Computed values

RhCr<sub>8</sub> in I4/mmm, no. 139 by MS-PBEl => density of states within about 0.4 eV of the Fermi level 0.920 states/eV per atom
BiPbFr (010) in Imm2, no. 44, 14.3 Å slab by PET-MAD-S 1.6 (machine-learned potential) => surface energy 0.2 J/m²
kesterite-type ZnCu<sub>2</sub>GeS<sub>4</sub>, Pt incorporated on the Ge sublattice, on 1 of 4 sublattice sites by HSE06 (remark: doubtful: it includes the strain energy of another functional's geometry) => substitution energy 2.6 eV
Bi<sub>2</sub>FeGd<sub>6</sub> in P-62m, no. 189, Sn incorporated on the Bi sublattice, on 1 of 6 sublattice sites by PBEsol+DMFT => largest lasting moment of a d shell in the paramagnet 0.575 μB, largest instantaneous moment of a d shell 1.968 μB